Computed values

Li3SrTa4O12 (space group Im-3), copper-for-lithium substitution (CuLi), 1 out of 6
functional: PBEsol
substitutional energy: 3.56 eV

CoAgAl2 (space group I-4m2)
functional: EAM (force field)
remark: doubtful: it relaxed to a cell whose proportions differ from the given one's by over 8%
C44: 59.65 GPa
ν_VRH: 0.343
longitudinal sound velocity vl (polycrystalline): 5.620 km/s
shear sound speed (polycrystalline): 2.747 km/s
elastic-constant Debye temperature TD: 369.3 K

V7Si (space group I4/mmm), (100) slab, 4.2 Å slab
functional: r2SCAN
electron work function: 4.45 eV

LaAuO (space group P4/nmm), (101) slab, 14.1 Å slab
functional: LDA
calculated smallest direct gap: 0.819 eV

SrHfP2O8 (space group C2/m), arsenic-for-phosphorus substitution (AsP), 1 out of 6
functional: PBEsol
substitutional energy: 4.01 eV

Ta5Mn4Fe (space group P4/mmm)
functional: PBEsol
shear sound speed (polycrystalline): 2.776 km/s
elastic-constant Debye temperature TD: 385.2 K

CaMg4Au2 (space group P42/mnm)
functional: PBEsol
near-Fermi-level density of states (DOS, window half-width ≈ 0.4 eV): 0.424 states/eV per atom
shear modulus (VRH average): 24.41 GPa
aggregate Young's modulus Y (VRH): 63.72 GPa
C11: 73.19 GPa
C12: 36.59 GPa
C13: 48.44 GPa

MgTl2SiTe4 (space group I-42m), (100) surface, 8.3 Å film
functional: PBEsol
electron affinity (EA): 4.47 eV

WAlO4 (space group Cmmm), silver-for-tungsten substitution (AgW), 1 out of 4
functional: PBEsol
remark: doubtful: a missing or small moment may come from starting with too little spin, or none
near-Fermi-level density of states (DOS, window half-width ≈ 0.4 eV): 0.073 states/eV per atom

RuCo2CuAl4 (space group I4/mmm), (100) surface, 5.9 Å film
functional: PET-OMat-S (machine-learned potential)
specific surface energy: 1.92 J/m2

barium zincate (BaZnO2) (space group Pna21), (100) slab, 12.6 Å slab
functional: r2SCAN
specific surface energy: 0.54 J/m2

ordered ZnS0.4Se0.2Te0.4 (space group Cm), (010) slab, 8.1 Å slab
functional: HSE12
electron affinity (EA): 3.06 eV

Al2Te5 (space group C2/m), sheet, 1 layer
functional: rVV10
energy of cleavage: 0.35 J/m2

Cs2NaVCl6 (space group Fm-3m), tellurium-for-chlorine substitution (Te_Cl), 16.7% Te-doped
functional: r2SCAN+SOC
near-Fermi-level density of states (DOS, window half-width ≈ 0.4 eV): 0.125 states/eV per atom
total spin moment per cell: 1.024 μ_B
largest atomic spin magnetic moment: 1.790 μ_B
magnitude of the largest atomic orbital magnetic moment: 0.077 μ_B

SrAgTaS4 (space group P21/m)
functional: rev-vdW-DF2
calculated smallest direct gap: 2.319 eV

CaSc4Zn5 (space group P4/mmm), (101) surface, 9.9 Å film
functional: LDA
remark: doubtful: it includes the strain energy of another functional's geometry
specific surface energy: 1.57 J/m2

ordered Nb2In0.5Ga0.5B (space group P-6m2), lead-for-indium substitution (PbIn), 1 out of 4
functional: HSE06
remark: doubtful: it includes the strain energy of another functional's geometry
substitutional energy: 0.37 eV

TlCdBr3 (space group Pnma), (010) slab, 8.2 Å slab
functional: N12
remark: doubtful: it includes the strain energy of another functional's geometry
specific surface energy: 0.00 J/m2

NbV4Mn5 (space group P4/mmm), (110) slab, 4.1 Å slab
functional: PBEsol+DMFT
largest persistent d-electron local moment in the paramagnet: 1.457 μ_B
largest instantaneous d-shell magnetic moment: 2.537 μ_B
mass enhancement m*/m: 2.114

Mo3RuCo2Si3 (space group P3m1), (11-20) surface, 3.9 Å film
functional: HSEsol
calculated band gap Eg: 0.00 eV

Fe3Ni4Ga (space group I4/mmm), (100) surface, 3.5 Å film
functional: PBEsol
specific surface energy: 2.43 J/m2

RbNa2Bi (space group Fm-3m), (110) slab, 8.5 Å slab
functional: PET-MAD-S 1.6 (machine-learned potential)
specific surface energy: 0.35 J/m2

beta-indium monoselenide, carbon-for-indium substitution (CIn), 1 out of 16
functional: rVV10
remark: doubtful: the moment doesn't fit the electron count, so bands are partly filled on this k-mesh
total spin moment per cell: 0.556 μ_B
largest atomic spin magnetic moment: 0.074 μ_B

Ag4Au4Al (space group Cm)
functional: EAM (force field)
bulk modulus: 131 GPa

WRu2Ir (space group Cmcm)
functional: LDA
calculated band gap Eg: 0.00 eV

CrV2WN4 (space group P-6m2)
functional: r2SCAN+rVV10
near-Fermi-level density of states (DOS, window half-width ≈ 0.4 eV): 0.509 states/eV per atom

La3GaO (space group Pm-3m), chlorine-for-oxygen substitution (ClO), 1 out of 8
functional: WC
near-Fermi-level density of states (DOS, window half-width ≈ 0.4 eV): 0.727 states/eV per atom

SrLaY2Co (space group P2/m), zirconium-for-lanthanum substitution (ZrLa), 1 out of 6
functional: PBEsol
near-Fermi-level density of states (DOS, window half-width ≈ 0.4 eV): 1.200 states/eV per atom

Fe6CoPt2Ni (space group P4mm)
functional: PBEsol
volume per atom: 12.0 Å³/atom

Sr2TiO3F2 (space group P4/nmm), (100) slab, 9.4 Å slab
functional: HSE06
ionisation energy: 6.25 eV

ScNi5Al4 (space group P4/mmm), manganese-for-nickel substitution (MnNi) (14-fold site), 1 out of 20
functional: HSE06
near-Fermi-level density of states (DOS, window half-width ≈ 0.4 eV): 0.324 states/eV per atom

MoPt2Ag (space group P4/mmm)
functional: PET-MAD-S 1.6 (machine-learned potential)
volume per atom: 15.7 Å³/atom